{"compound": "Pd2Cu11Zn7", "space_group": "P4/mmm, #123", "system": "pair: Cu Zn", "method": "a learned potential", "ML-potential energy change for the most favourable interchange of two atoms (ML-relaxed cells, not DFT-relaxed) [eV]": -0.14, "lowest alternative site-ordering energy with the crystal as zero, by MLIP on cells optimised with the MLIP and not DFT (smallest cells, or any cell when clearly below zero) [meV per atom]": -7}
{"compound": "Cs2Au5In8", "space_group": "P3m1, #156", "system": "pair: Au In", "method": "a learned potential", "ML-potential energy change for the most favourable interchange of two atoms (ML-relaxed cells, not DFT-relaxed) [eV]": 0.70, "lowest alternative site-ordering energy with the crystal as zero, by MLIP on cells optimised with the MLIP and not DFT (smallest cells, or any cell when clearly below zero) [meV per atom]": 61}
{"compound": "NdCr19O48", "space_group": "R3, #146", "system": "pair: Cr Nd", "method": "a learned potential", "ML-potential energy change for the most favourable interchange of two atoms (ML-relaxed cells, not DFT-relaxed) [eV]": 0.43}
{"compound": "TaV3B6", "space_group": "Amm2", "system": "pair: Ta V", "method": "a learned potential", "ML-potential energy change for the most favourable interchange of two atoms (ML-relaxed cells, not DFT-relaxed) [eV]": -0.12, "lowest alternative site-ordering energy with the crystal as zero, by MLIP on cells optimised with the MLIP and not DFT (smallest cells, or any cell when clearly below zero) [meV per atom]": -20}